We ran r2SCAN meta-GGA on SnCdTe2 [No. 166] and found that its modulus of rigidity is 20 GPa and its Young's modulus is 52 GPa.
When MoV2C3 [No. 12] is calculated with r2SCAN meta-GGA, the formation enthalpy is -0.3 eV per atom.
We ran r2SCAN meta-GGA on Ba4Al6O12(O2) [Cmc21] and found that its formation enthalpy is -3.1 eV per atom.
We ran r2SCAN+rVV10 on BaSi(PO4)N [P3221] and found that its magnetic moment per atom is 0.0 Bohr magnetons per atom.
We ran the study of adsorption in BEEF-vdW (on RPBE's structures) on the (001) Bi2Rh surface [No. 139] (slab: large) and found that its BEEF-vdW ensemble standard deviation of the OH adsorption energy is 0.28 eV, its BEEF-vdW ensemble standard deviation of the OOH adsorption energy is 0.40 eV and its BEEF-vdW error estimate for the adsorption energy of OH relative to that of OOH is 0.19 eV.
We ran r2SCAN+rVV10 on the (230) SnIn2MgN4 surface [No. 31] and found that its γ_surf is 1.8 J m⁻².
We ran r2SCAN meta-GGA on AlCr4Te4 [I4/m] and found that its magnetic moment per atom is 0.0 Bohr magnetons per atom.
When the (001) VTa2Te2 surface [No. 139] is calculated with r2SCAN+rVV10, the workfunction is 3.9 eV.
When the (110) surface of PbTi8Ge15O48 [P1] is calculated with r2SCAN meta-GGA, the γ_surf is 0.7 J m⁻².
When AlLiSi2P4 [No. 82] is calculated with derived from HSE06, and from the study of doping limits (r2SCAN+rVV10, against HSE06's band edges), the energy difference between the n-type and p-type doping limits is 1.06 eV.
When As6S5 [No. 1] is calculated with r2SCAN+rVV10, the calculated energy band gap is 1.4 eV.
We ran r2SCAN+U+rVV10 on NiLa2O4 [No. 64] and found that its elongation of the crystal's equilibrium form is 1.08, its flatness of the Wulff construction is 1.02, its relative area of the most exposed facet family in the Wulff construction is 32 %, its surface energy weighted by Wulff facet area fractions is 1.30 J m⁻², its formation energy of a 5-nanometer particle is -2.903 eV per atom and its degree of sphericity of the equilibrium crystal habit is 0.95.
When Au3W8Ti4 [No. 107] is calculated with r2SCAN meta-GGA, the cell volume per atom is 16 Å³ per atom.
We ran RPBE on the (001) surface of ScZrAsP [P4/nmm] (slab: large) and found that its RPBE adsorption energy of H is 0.94 eV, its energy of adsorption of CO (GGA-RPBE) is -0.45 eV and its ΔE(*H) − ΔE(*CO) (GGA-RPBE) is 1.38 eV.
When a neutral missing sulfur atom in AuBiS2 [No. 62] is calculated with HSE06+D3, the ΔM_tot per vacancy is 0.00 μB.
We ran r2SCAN meta-GGA on the (201) Sn3Ag2PtNa3 surface [No. 36] and found that its γ_surf is 0.5 J m⁻².
When the (110) surface of ScNi3 [P-4m2] is calculated with r2SCAN meta-GGA, the workfunction is 3.8 eV.
When Sc2BeS4 [No. 62] is calculated with evGW0, the calculated energy band gap is 3.7 eV.
We ran r2SCAN+U on Mg4CuO5 [No. 2] and found that its site magnetic moment (max.) is 0.70 μB, its magnetization is 0.00 T and its energy of the lowest non-ferromagnetic order relative to the ferromagnetic state is -1 meV per magnetic atom.
When TaMg2BiO6 [No. 146] is calculated with r2SCAN meta-GGA, the formation enthalpy is -2.6 eV per atom.
We ran r2SCAN meta-GGA on the (110) surface of ThTi2O6 [C2/m] and found that its γ_surf is 0.8 J m⁻².
We ran r2SCAN meta-GGA on ZnRu4Si3 [No. 229] and found that its modulus of rigidity is 131 GPa and its Young's modulus is 338 GPa.
We ran HSE06 hybrid DFT on SbI [No. 12] and found that its calculated energy band gap is 1.5 eV.
We ran DD-RSH-CAM with spin-orbit coupling on Sr2CaCd2As2Se2 [R-3m] and found that its calculated DD-RSH-CAM minimum direct gap minus fundamental gap is 0.02 eV.